compound  symmetry  case  theory  result
K2C2O5 (potassium pyrocarbonate)  C2, No. 5  -  r2SCANh  magnetization M 0.00 μB/atom
WCoOF6  Cm, No. 8  -  PBE  mass density 4.44 g/cm3; E_hull (compound itself excluded from the hull) 84 meV atom⁻¹; energy of cohesion 4.85 eV/atom
Mg5In  Cm  -  r2SCAN  enthalpy of formation -0.04 eV/atom
Ga2Nb3Ti3B  P-62m, No. 189  spin-unpolarized  r2SCAN  mass density 6.68 g/cm3; energy of cohesion 5.45 eV/atom; electronic density of states at the Fermi level N(E_F) 0.364 per eV per atom